compound  symmetry  case  theory  remark  result
α-aluminium oxide  R-3c  C atom occupying an Al lattice site neighboring a Mg atom occupying an Al lattice site  HSE06  C_Al–Mg_Al(-4) has rearranged away from the named sites; the host may rearrange around C_Al–Mg_Al(-4); C_Al–Mg_Al(-4) may not be converged  transition level above valence band (-2/-4) 6.45 eV; transition level below conduction band (-2/-4) 1.66 eV
O7Sc2Zr2 (110)  C2/m  terminated by O over O and Sc  r2SCAN  -  surface energy 1.2 J/m2